DFT (PBEsol) run on Cu5Co2PtNi6 (Cm) (remark: doubtful: the cell and its end members may not have kept one structure) finished: formation energy referenced to the Cm phases of Cu5Co3Ni6 and Cu5Pt3Ni6 = 12.83 meV atom⁻¹